crystal & system & theory & remark & result \\
\hline
a free-standing (001) film of 6 cation layers cut from polar orthorhombic (Pca21) Hf0.5Zr0.5O2 & polar axis c, Hf and Zr in alternate planes, with 1 × (O replaced by N on the positive face and H⁺ added on the negative face) per 26 Å² cell & HSE06 on r²SCAN+rVV10 geometries & not checked against measurements & surface energy (mean of both faces, relative to the crystal and free NH3 and H2O at 0 K) 2.25 J/m2; energy relative to the bulk monoclinic (P21/c) phase and free NH3 and H2O at 0 K 685.1 meV per cation; energy of the crystal that it was cut from relative to the bulk monoclinic (P21/c) phase 67.1 meV per cation \\
unsupported (100) thin film of I41/amd anatase TiO₂ with a thickness of 12 metal-atom layers & pristine surface & PBEsol on r²SCAN+rVV10 geometries & not checked against measurements & surface energy (mean of both faces) 0.70 J/m2; magnitude of the difference between its faces' vacuum levels 0.02 eV \\
T-phase (P42/nmc) ZrO₂ (112) film with 8 layers of metal ions and vacuum on both sides & planes indexed using lattice constants 3.6, 3.6, 5.2 Å, after adsorption of 1 HF on each face of the 37 Å² cell & r²SCAN on r²SCAN+rVV10 geometries & not checked against measurements; it may have no barrier to the lower form; only metastable & surface energy (mean of both faces, relative to the crystal and free HF at 0 K) 0.47 J/m2; energy relative to the bulk monoclinic (P21/c) phase and free HF at 0 K 217.0 meV per cation; energy change from the bare film (per HF taken up, negative if favorable) -2.854 eV \\
freestanding (001)-oriented HfO₂ thin film 6 cation layers thick, cut from the ferroelectric orthorhombic Pca2_1 phase & polar axis c, in-plane lattice relaxed, with areas as cut, with 1 × (OH⁻ added on the positive face and H⁺ added on the negative face) per 26 Å² cell & HSE06 on r²SCAN+rVV10 geometries & not checked against measurements & surface energy (mean of both faces, relative to the crystal and free H2O at 0 K) 1.24 J/m2; energy relative to the bulk monoclinic (P21/c) phase and free H2O at 0 K 409.0 meV per cation; energy of the crystal that it was cut from relative to the bulk monoclinic (P21/c) phase 72.4 meV per cation \\
freestanding (101̄0)-oriented α-Al₂O₃ (corundum structure, R3̄c) film 12 cation layers thick & planes indexed using lattice constants 4.8, 4.8, 13.0 Å, after adsorption of 6 HF on each face of the 62 Å² cell & r²SCAN on r²SCAN+rVV10 geometries & not checked against measurements & surface energy (mean of both faces, relative to the crystal and free HF at 0 K) -1.14 J/m2; energy relative to the bulk α (corundum, R-3c) phase and free HF at 0 K -183.2 meV per cation; energy change from the bare film (per HF taken up, negative if favorable) -2.270 eV \\